Calculated properties

thermal ALD of Ru on Ru(10-11) from Ru(Me-amd)2(CO)2, then O2, then H2, doses: 10 Pa for 2 s then 100 Pa for 10 s then 100 Pa for 10 s, with 5 s purges, Me-amd: N,N'-dimethylacetamidinate | a mean-field microkinetic model on rev-vdW-DF2 (worse than guessing on published processes) (remark: this model missed its lab check; the precursor already loosens a ligand as it lands; the model has no sink for the precursor's carbon, so any that stays limits growth; saturation is unsure, as dense layers rebuild the surface; self-limited growth, with solid C favoured) | net growth per cycle of ruthenium at a deposition temperature of 100 °C 0.21 atoms/nm²